Computed values

When hexagonal PbSi in P6₃/mmc is calculated with r2SCAN meta-GGA (remark: doubtful: it includes the strain energy of another functional's geometry), the enthalpy of formation is 0.62 eV per atom.
We ran DFT (PBEsol) on trigonal YScGaN₃ (yttrium scandium gallium nitride) in P3m1 (remark: doubtful: it includes the strain energy of another functional's geometry) and found that its enthalpy of formation is -1.31 eV per atom.
When tetragonal CoNi₃Si₈ (cobalt nickel silicide) in P4/mmm is calculated with DFT (PBE) (remark: doubtful: it includes the strain energy of another functional's geometry), the enthalpy of formation is -0.38 eV per atom.
When trigonal AuCrTe₂ (gold chromium telluride) in P3̄m1 is calculated with AM05 (remark: doubtful: it includes the strain energy of another functional's geometry), the enthalpy of formation is 0.09 eV per atom.
We ran DFT (PBE) on monoclinic B₂N₆Sc₃Y in Cm (remark: doubtful: it includes the strain energy of another functional's geometry) and found that its enthalpy of formation is -1.32 eV per atom.
When AlB5As6 in P-62m is calculated with SevenNet-0 (machine-learned potential) (remark: doubtful: it includes the strain energy of another functional's geometry), the enthalpy of formation is 0.38 eV per atom.
We ran DFT (PBE) on LuGa2AlSe6 in R3 and found that its enthalpy of formation is -0.80 eV per atom.
When AgCuCl2 in R-3m is calculated with PBE+D3 (remark: doubtful: it includes the strain energy of another functional's geometry), the enthalpy of formation is -0.42 eV per atom.
We ran r2SCAN meta-GGA on B2 TaW (remark: doubtful: it includes the strain energy of another functional's geometry) and found that its enthalpy of formation is -0.09 eV per atom.
When VOS in Cmmm is calculated with DFT (PBEsol), the enthalpy of formation is -1.57 eV per atom.
When monoclinic PbCdSe₂ (lead cadmium selenide) in Cm is calculated with DFT-LDA (remark: doubtful), the enthalpy of formation is -0.35 eV per atom.
We ran DFT (PBE) on tetragonal Mg₂ZrSnO₆ (magnesium zirconium tin oxide) in P4/mmm and found that its enthalpy of formation is -2.00 eV per atom.
When orthorhombic Au₄CuIn₂Sn intermetallic in Pmm2 is calculated with DFT (PBEsol), the enthalpy of formation is -0.09 eV per atom.
We ran PET-OMat-S (machine-learned potential) on Fe3CdSn in R3m and found that its enthalpy of formation is 0.14 eV per atom.
When rhombohedral HgSeTeZn in R3m is calculated with DFT (PBE), the enthalpy of formation is -0.38 eV per atom.
When trigonal YGaN₂ (yttrium gallium nitride) in P3m1 is calculated with MACE-MPA-0 (machine-learned potential), the enthalpy of formation is -0.89 eV per atom.